Calculated properties

r2SCAN-D4//ωB97X-D3(BJ) predicts that the gas-phase dissociative ionization e⁻ + ZnCpEt → ZnCp + C2H5⁺ + 2 e⁻ (remark: not checked against measurements) has a thermochemical threshold E_th(0 K) of 10.88 eV.
r²SCAN gives Mn impurity at the fcc Cu Σ9[1-10](111)/(-1-15) asymmetric tilt grain boundary (replacing copper 1.0 Å from the grain-boundary plane, one solute atom for every 1.00 nm²) (remark: this method missed its lab check) an energy change on moving the solute from a substitutional site in bulk Cu to the segregation site of -0.19 eV.
RPBE//r2SCAN+rVV10 predicts that the etch step *ReF3 + *F → ReF4(g) (the Re is an adatom, and takes F from the terrace) on Re(0001) at a terrace loading of 8.6 F/nm² (simulation cell with a 1.05 nm² cross-section parallel to the surface) (remark: not checked against measurements; the open-shell product is less sure) has an overall activation barrier including product desorption (maximum energy increase from any state to a subsequent one) of 2.28 eV.
r2SCAN+rVV10 predicts that the etch step (*O)3Si(CF3) + HF(g) → (*O)3SiF + CHF3(g) (HF replacing CF3) on α-cristobalite SiO₂ cut along the (101) plane and hydroxylated to 4.9 Q³ Si–OH groups per nm² (computational cell spanning 1.63 nm² in the surface plane) has a Si-F distance at the transition state (a bond that the reaction forms) of 1.90 Å, a C-H distance at the transition state (a bond that the reaction forms) of 1.62 Å, a fluorine–hydrogen separation in the transition state for the bond that breaks of 1.02 Å, a silicon–carbon separation in the transition state for the bond that breaks of 2.30 Å and a ν_imag(TS) (lower bound) of 706 cm^-1.
r2SCAN+rVV10 predicts that a free-standing HfO₂ slab (parent phase: monoclinic P21/c, orientation: (010), cation layers: 4) (clean surface) (remark: not checked against measurements; it may have no barrier to the lower form; only metastable) has a surface stress σ_s parallel to the 5.09 Å side of the cell (+ tensile, − compressive) of 0.39 N/m, a surface stress perpendicular to the 5.09 Å cell edge (tensile positive) of 2.87 N/m and a magnitude of the shear component of the surface stress along the 5.09 Å axis of 2.89 N/m.
r2SCAN+rVV10 gives GeH₄ on unpassivated amorphous InGaZnO₄ (undissociated, 0.86 molecules/nm²) (remark: one small patch, and a learned potential made the glass) an adsorbate charge state from Bader charge analysis (net charge, electron gain negative) of 0.10 e and a shift in the local vacuum level above the surface upon adsorption of -0.56 eV.
PBEsol on r2SCAN+rVV10 geometries predicts that an unsupported 6-cation-layer slab model of the brookite TiO₂ (001) surface (orientation given for a 9.2 × 5.4 × 5.1 Å bulk cell, each surface carrying 3 adsorbed H₂O per 50 Å²) (remark: not checked against measurements; sensitive to the arrangement of H) has an abs. face-to-face vacuum-level offset of 0.00 eV.
r2SCAN+rVV10 gives the Moᵢ defect in zinc telluride (remark: this charge state isn't settled) a nearest-neighbor Mo-Zn distance (charge state +2) of 2.70 Å.